tetragonal CuRbS in P4_2/m, No. 84
functional: DFT (r2SCAN)
E_f: -0.75 eV atom⁻¹

orthorhombic CuLi3O2 in Pnnm, No. 58
functional: r2SCANh
E_f: -1.59 eV atom⁻¹

wurtzite-derived MoN4Zn3
functional: r2SCAN+rVV10
E_f: -0.39 eV atom⁻¹

monoclinic FeNa2O6Te in C2, No. 5
functional: r2SCAN+U
E_f: -1.55 eV atom⁻¹

cubic Au2GdLu in Fm-3m, No. 225
functional: DFT (r2SCAN)
E_f: -0.87 eV atom⁻¹

tetragonal Ru2SbTi in I4/mmm, No. 139
functional: DFT (PBE)
E_f: -0.38 eV atom⁻¹

SrBe2(PO4)2 in P321
functional: DFT (r2SCAN)
E_f: -2.92 eV atom⁻¹

KCuF4 in P21/m
functional: DFT (r2SCAN)
E_f: -2.17 eV atom⁻¹

tetragonal AlNaSi in P4/nmm, No. 129
functional: r2SCAN+rVV10
E_f: -0.14 eV atom⁻¹

triclinic CuF2MnO in P1, No. 1
functional: r2SCAN+rVV10
E_f: -1.90 eV atom⁻¹

cubic F3KPd in Fd-3m, No. 227
functional: DFT (r2SCAN)
E_f: -2.01 eV atom⁻¹

La2Ni9Sb in Cmmm
functional: DFT (r2SCAN)
E_f: -0.30 eV atom⁻¹